crystal, symmetry, case, theory, surface energy σ [J m⁻²]
Mo3Te3I, R-3, (2-1-13) surface, DFT-r2SCAN, 0.26
YGe2, Cmcm, (0 2 1) facet, DFT-r2SCAN, 0.89
Gd3ZnO, Pm-3m, (3 1 0) facet, r2SCAN+rVV10, 1.21
Y5Ta2O12, C2/m, (1 1 -1) facet, r2SCAN+rVV10, 1.39
C3AsN3F8, C2/c, (0 0 1) facet, r2SCAN+rVV10, 0.08
Ca2AlTaO6, R-3, (01-12) facet, DFT-r2SCAN, 1.42
Ti6PoS14, R-3, (0001) facet, r2SCAN+rVV10, 0.10
Ti6Ru6OsAl, R-3, (02-21) facet, DFT-r2SCAN, 3.08